According to HSE06-D3(BJ)//r2SCAN+rVV10, 1-octanethiol adsorbed on a-SiO<sub>2</sub> (4.1 OH/nm²) (2.90 nm² cell) (remark: not checked against measurements; one patch of a glass that a learned potential made; the slab has a lower form) has a molecular adsorption energy, E(surface + molecule) − E(surface) − E(molecule) of -1.18 eV.